Computed values

When an O atom (bonded to 2 Ga and 2 Zn at 1.90 to 2.18 Å) in InGaZnO4 in a low-density amorphous state at 5.53 g/cm³ (defect-free, quenched sample 2) is calculated with LAK on r2SCAN geometries (remark: such values missed their lab check; a learned potential made the glass), the nuclear quadrupole coupling constant C_Q of ¹⁷O is -3.21 MHz. When the reaction [C4H9O3P]H* + RuO4 → [C4H9O3P]ORuO2(OH)* at a full inhibitor layer of butylphosphonic acid (bound by BuPO3H2 + OH* → PC4H10O3* + H2O; 3.4 per nm²), less one molecule per cell, on a-SiO2 (4.1 OH/nm²) (1.45 nm² cell, gas at 10 Pa) is calculated with transition-state theory on optB88-vdW//r2SCAN+rVV10 (remark: not checked against measurements; one patch of a glass that a learned potential made; the slab has a lower form; with estimated vibrations), the log10 of the site-normalized net reaction rate in s⁻¹ at 150 °C, with competing channels neglected is -3.4, the log10 of the site-normalized net reaction rate in s⁻¹ at 250 °C, with competing channels neglected is -2.6 and the log10 of the site-normalized net reaction rate in s⁻¹ at 350 °C, with competing channels neglected is -2.6.